DFT results

surface reaction Al(N(CH3)2)(CH3O)(ads) → Al(N(CH3)2)(ads) + CH3O(ads) on the Al termination of Al3Ta(110); harmonic transition-state theory on rev-vdW-DF2 (remark: this method missed its lab check on barriers); log10(kf/s⁻¹) at 200 °C: 6.4; log10(kf/s⁻¹) at 300 °C: 7.4; log10(kf/s⁻¹) at 400 °C: 8.1; log10(k_rev/s⁻¹) at 300 °C, per site at unit coverages: 12.1